DFT results

Within DFT-r2SCAN, the (010) surface plane of orthorhombic Er2Ni2Au in Cmmm (non-spin-polarized) is found to have a surface energy of 1.30 J/m2.
The (30-31) surface plane of hexagonal YPd2Al3 in P6/mmm was studied in DFT-r2SCAN, where its surface energy equals 1.62 J/m2.
Within DFT-r2SCAN, the (10-14) surface plane of rhombohedral ThZr2Fe9 in R-3m is found to have a surface energy of 2.32 J/m2.
Within DFT-r2SCAN, the (110) surface plane of tetragonal Ni5Ir4 in I4/mmm is found to have a surface energy of 2.65 J/m2.
The (152) surface plane of orthorhombic CdZn4TeSe4 in Imm2 was studied in DFT-r2SCAN, where its surface energy equals 0.35 J/m2.
Within r2SCAN+rVV10, the (11-20) surface of Al3O3N in R-3m is found to have a surface energy of 2.71 J/m2.
The (010) surface plane of monoclinic Ag2P3 in C2/m was studied in DFT-r2SCAN (remark: may be polar), where its surface energy equals 0.87 J/m2.
Within DFT-r2SCAN, the (001) surface plane of monoclinic Ba4PtSn11O16 in Pm is found to have a surface energy of 0.38 J/m2.
Within r2SCAN+rVV10, the (01-18) surface plane of rhombohedral Sr4Te3 in R-3m is found to have a surface energy of 0.41 J/m2.
The (100) surface plane of tetragonal AcIr2Zn4 in P42/mnm was studied in DFT-r2SCAN, where its surface energy equals 1.21 J/m2.
The (10-10) surface of ErRhSn in P-62m was studied in DFT-r2SCAN, where its surface energy equals 1.45 J/m2.
Within r2SCAN+rVV10, the (110) surface of Tl3SiTe3 in P-1 is found to have a surface energy of 0.24 J/m2.